- orthorhombic Pd2Mg in Pnma: r2SCAN formation energy per atom -0.59 eV/atom
- tetragonal H6O2TiF6 in P41212: r2SCAN+rVV10 formation energy per atom -2.15 eV/atom
- Cd2Sn2As3P in C2: r2SCAN+rVV10 formation energy per atom -0.18 eV/atom
- tetragonal La4SrON4 in I4/m: HSE06 formation energy per atom -1.63 eV/atom